Calculated properties

Q: What does rev-vdW-DF2 give for the dissociation of adsorbed HCOO into adsorbed HCO and O on Rh(111)?
A: The breaking C-O bond distance at the TS is 1.78 Å, the TS imaginary mode frequency with a frozen slab (absolute value) is 379 cm⁻¹, the net atomic Bader charges summed over the adsorbate in the transition state is -0.81 e and the zero-point energy correction to the forward activation energy is -0.08 eV.

Task: estimate the ωB97M-V/SMD//B3LYP-D4 result for the aqueous oxidation of the Si-H bond of Si(SiH3)3-H (a cluster model of silicon) by peracetic acid with HF (+3 explicit H2O, [preassociated etchant] = 1 M, one-step oxidation) (remark: this method missed its lab check; B3LYP-D4 and ωB97M-V disagree, so the saddle may be misplaced; probably too high, as this functional overestimates saddles with a long O-O bond).
Answer: ΔG‡ at 25 °C (maximum rise in G from the reactants or any prior minimum) 140.5 kJ/mol and log10 of the per-bond transition state theory rate in s⁻¹ at 25 °C with 1 M preformed etchant complex -11.8

Q: What does DD-RSH-CAM give for W on Al's site in Al7BN8 [Cm] (an ordered alloy, on the 4b site with 4 N neighbours at a mean 1.90 Å) (remark: spin-orbit coupling matters here, and is left out; less sure for a partly filled d or f shell)?
A: The (3+/2+) thermodynamic transition level above the valence band edge is 2.63 eV, the (3+/2+) thermodynamic transition level below the conduction band edge is 3.28 eV, the (2+/+) thermodynamic transition level above the valence band edge is 3.19 eV, the (2+/+) thermodynamic transition level below the conduction band edge is 2.72 eV, the (+/0) thermodynamic transition level above the valence band edge is 4.06 eV and the (+/0) thermodynamic transition level below the conduction band edge is 1.85 eV.

Task: estimate the ωB97M-V//ωB97X-D3(BJ) result for gas-phase formation of OH⁻ from Ni(OH)⁻ by loss of atomic Ni (remark: not checked against measurements; the double hybrid and the other functionals disagree; a ground state's spin is unsure).
Answer: 0 K dissociation energy 2.72 eV